Calculated properties

At the r²SCAN on HSE06 geometries level, a vacancy on the O sublattice paired with Al on the Ti site in rutile (titania) (charge +2, spin 1/2, about C1 symmetry, nucleus: Ti with 6 O at 1.87 to 2.18 Å, 2.18 Å from the atom with the most spin) shows a ⁴⁷Ti QCC of -23.5 MHz and a net spin within the atom's Voronoi cell of -0.019 electrons.